First-principles data

compound; symmetry; case; functional; calculated band gap [eV]
Ti2V3C4; C2/m; at 8 GPa; HISS; 0.00
NbMo2W; Ama2; -; GGA-PBEsol; 0.00